Compound & Space group & System & Theory & Result \\
\hline
TiTaGe4 & F222 & -0.5% biaxial strain in the (100) plane & MACE-MPA-0 (machine-learned potential) & E$_{strain}$ 0.934 meV per atom; average of the two in-plane principal stresses (tension taken as positive) -1.866 GPa \\
2H-SnS2 & P-3m1 & +0.75% shear strain between [11-20] and [0001] & MACE-MPA-0+D3(BJ) (machine-learned potential) & E$_{strain}$ 0.051 meV per atom; shear stress 0.100 GPa \\